ZnW<sub>2</sub>V<sub>2</sub>Ti<sub>2</sub> [I4/mmm] / DFT-r2SCAN / resistivity ρ at 300 K 43 micro-ohm cm
Ti<sub>7</sub>Be<sub>4</sub>PbSr<sub>6</sub>BaO<sub>26</sub> [Cm] / DFT-HSE06 / computed minimum direct band gap 3.47 eV / computed band gap with SOC 3.15 eV
Nb<sub>2</sub>Ti<sub>3</sub>C<sub>3</sub>N<sub>2</sub> [R-3m] / DFT-r2SCAN / line resistivity at 8 nm linewidth and 300 K (square cross-section, r2SCAN) 33.3 micro-ohm cm
Sc<sub>3</sub>Ge<sub>2</sub>SbTe<sub>8</sub> [C2/m] / DFT-r2SCAN / V/N 30 A^3/atom
(C<sub>2</sub>H<sub>6</sub>)(CH<sub>4</sub>)(HCl)<sub>2</sub>(PCl<sub>2</sub>F) [P1] / r2SCAN+rVV10 / ρ<sub>calc</sub> 1.35 g/cm3 / decomposition energy ΔE<sub>d</sub> (compound minus competing phases) 34 meV/atom / E<sub>coh</sub> per atom 3.42 eV atom⁻¹
Bi<sub>3</sub>Ni<sub>3</sub>Hf<sub>3</sub>Sb [R3c] / DFT-HSE06 / computed minimum direct band gap 0.99 eV
Al<sub>2</sub>Ga<sub>2</sub>Li<sub>5</sub> [P-3m1], spin-orbit: if heavy / DFT-r2SCAN / 300 K resistivity of 8-nm-wide square nanowires from r2SCAN, corrected for spin-orbit interaction where applicable 33.2 micro-ohm cm
IrRhSrP<sub>2</sub> [P3<sub>2</sub>21] / DFT-r2SCAN / V/N 18 A^3/atom
Cu<sub>3</sub>Nb<sub>4</sub>ZrSc [P4/nmm] / anisotropic Eliashberg theory in PBEsol / anisotropic Eliashberg T<sub>c</sub> 11.0 K
MnTaTe [F-43m] / DFT-r2SCAN / electronic dielectric permittivity ε<sub>el</sub> (r2SCAN meta-GGA) 23.23
Ga11Ti2V11O48 [P1] / DFT-r2SCAN / ΔH<sub>f</sub> -2.4 eV atom⁻¹
AlGaZnSiN<sub>4</sub> [I-4] / DFT-HSE06 / computed band-gap energy 4.5 eV
CaCo2MnO6 [Cm], temperature: 300 / DFT-HSE06 / fractional four-phonon scattering rate Γ<sub>4</sub>/Γ<sub>tot</sub> of heat-carrying phonons at 300 K from the HSE06 Boltzmann transport equation (BTE) 5.0 % / MFP below which phonons contribute 50% of κ<sub>lat</sub> at 300 K (HSE06, BTE) 52.1 nm
Sn<sub>3</sub>ZrO<sub>8</sub> [P2/c] / r2SCAN, at 300 K with vibrations / mean atomic volume at T = 300 K (r²SCAN, lattice vibrations included) 12.13 A^3/atom
HfMg<sub>4</sub>N<sub>4</sub> [R-3m] / DFT-r2SCAN / ρ<sub>calc</sub> 5.40 g/cm3 / E<sub>coh</sub> per atom 4.74 eV atom⁻¹
ZnCdSc<sub>2</sub> [Fm-3m], spin-orbit: if heavy / phonons alone in r2SCAN, at 300 K / phonon-limited electrical resistivity at 300 K (r2SCAN, including any spin-orbit correction) 19.99 micro-ohm cm / electronic mean free path ℓ at T = 300 K from r²SCAN, with any spin–orbit coupling correction included 6.0 nm